Calculated properties

With GGA-PBEsol, we obtain for garnet phosphor {Ca11Lu1}[Sc7Mg1](Si12)O48 activated with cerium a host lattice constant of 12.188 Å.
Calculations on garnet phosphor {Ca8Lu3Y1}[Mg4Al2Sc2](Si12)O48 activated with cerium with GGA-PBEsol yield a host lattice constant of 11.990 Å.
Calculations on garnet phosphor {Ca7Lu5}[Mg3Sc3Al2](Si10Al2)O48 activated with cerium with GGA-PBEsol yield a host lattice constant of 12.012 Å.
Calculations on garnet phosphor {Ca11Y1}[Al4Sc3Mg1](Si9Ge3)O48 activated with cerium with GGA-PBEsol yield a host lattice constant of 12.079 Å.
With VASP (LDA), we obtain for garnet phosphor {Tb7Lu5}[Sc6Mg2](Al10Si2)O48 activated with cerium a host lattice constant of 12.089 Å, a photon energy of the emitted light of 2.483 eV and a vibrational broadening at 300 K of 233 meV.
With VASP (LDA), we obtain for garnet phosphor {Lu9Y3}[Al8](Al12)O48 activated with cerium a host lattice constant of 11.772 Å and a photon energy of the emitted light of 2.466 eV.